DFT results

With PBE+D3(BJ), we obtain for the (110) surface of chalcopyrite copper gallium diselenide (film 7.9 angstroms in thickness) (remark: doubtful: it includes the strain energy of another functional's geometry) a surface energy of 0.59 J m⁻².
Calculations on the (010) surface of TiNbO4 (Cmmm, no. 65) (film 6.8 angstroms in thickness) with GGA-PBE (remark: doubtful: it includes the strain energy of another functional's geometry) yield a surface energy of 0.52 J m⁻².
Calculations on the (001) surface of face-centered cubic aluminum (film 6.1 angstroms in thickness) with MEAM (force field) yield a surface energy of 0.85 J m⁻². Measurements on Al (Fm-3m) find a mean surface energy of 0.98 J/m².
With PW91, we obtain for the (001) surface of Au2Cu3 (C2/m, no. 12) (film 16.7 angstroms in thickness) (remark: doubtful: it includes the strain energy of another functional's geometry) a surface energy of 1.43 J m⁻². Experimentally, Cu0.6Au0.4 (alloy) has a mean surface energy of 0.93 J/m² (1123 K).
With GGA-PBEsol, we obtain for the (001) surface of C49-titanium disilicide (film 5.3 angstroms in thickness) (remark: doubtful: it includes the strain energy of another functional's geometry) a surface energy of 1.94 J m⁻².
Calculations on the (010) surface of In2AlAs2Sb (Imm2, no. 44) (film 4.3 angstroms in thickness) with LDA yield a surface energy of 0.57 J m⁻².
Calculations on the (100) surface of NiCu5 (C2/m) (4.1 Å film) with optB88-vdW yield a surface energy of 1.55 J m⁻².
Calculations on the (100) surface of Mg3ZnO4 (I4/mmm, no. 139) (film 10.7 angstroms in thickness) with WC (remark: doubtful: it includes the strain energy of another functional's geometry) yield a surface energy of 0.98 J m⁻².
Calculations on the (11-20) surface of ZrNbN2 (P-6m2, no. 187) (film 4.6 angstroms in thickness) with AM05 (remark: doubtful: it includes the strain energy of another functional's geometry) yield a surface energy of 2.73 J m⁻².
Calculations on the (001) surface of AgAsO2 (C2, no. 5) (film 6.3 angstroms in thickness) with GGA-PBEsol yield a surface energy of 0.32 J m⁻².
With PBE+D3(BJ), we obtain for the (101) surface of bismuth oxyselenide (I4/mmm, no. 139) (film 3.7 angstroms in thickness) (remark: doubtful: it includes the strain energy of another functional's geometry) a surface energy of 0.71 J m⁻².
With GGA-PBEsol, we obtain for the (10-11) surface of Ca2P (R-3m) (14.2 Å film) a surface energy of 0.57 J m⁻².